{"formula": "LuScAl", "sg": "No. 99", "xc": "r2SCAN", "bulk modulus K [GPa]": 64}
{"formula": "Li10Mg3Zn7N10 (105) surface", "sg": "No. 115", "xc": "r2SCAN", "remark": "may be polar", "surface energy [J/m^2]": 1.13}
{"formula": "K2Ta3Se6", "sg": "No. 189", "xc": "r2SCAN", "ρ_calc [g cm⁻³]": 6.81, "signed distance to the hull of all other phases (positive above) [meV atom⁻¹]": 22, "cohesive energy E_c [eV atom⁻¹]": 4.83, "Fermi-level density of states [per eV per atom]": 0.36}
{"formula": "CrGe2", "sg": "No. 140", "xc": "r2SCAN", "G [GPa]": 75, "Young's modulus [GPa]": 165}